Simulation summary

Formula & Symmetry & Case & Theory & Result \\
\hline
Hg2U(10-10) surface & P6/mmm, no. 191 & film thickness 4.4 Å & SevenNet-l3i5 (machine-learned potential) & specific surface energy 0.8 J/m2 \\
Au4Pd4Hf(001) surface & I4/mmm, no. 139 & film thickness 5.8 Å & r2SCAN & specific surface energy 1.7 J/m2 \\
Au3LaSr & Cmcm, no. 63 & - & HSE06 & density of states N(E) averaged over approximately EF ± 0.2 eV 0.446 states/eV per atom \\
FeHfGe & P4/nmm, no. 129 & - & MACE-MPA-0 (machine-learned potential) & E_f -0.5 eV per atom \\
Nb2Ta4C3 & P3m1, no. 156 & neutral B interstitial, 36-atom supercell & r2SCAN & max. displacement of host atoms 0.119 angstrom \\
PtSeTe & P3m1, no. 156 & Fe-for-Pt substitution (site 2 of 4), 6.25% Fe substitution & HSEsol & total magnetic moment per cell 0.009 μ_B; largest single-site spin moment (m_max) 0.017 μ_B \\
Co5IrSc6(010) surface & Cmmm, no. 65 & film thickness 6.6 Å & r2SCAN & average nearest-neighbor distance 2.680 angstrom; slab thickness between the outermost nuclei 4.471 angstrom; shortest interatomic distance 2.620 angstrom \\
SnHgLi2S3Te & Cm, no. 8 & - & HSE06 & mh* (harmonic average over directions) 0.835 m_e \\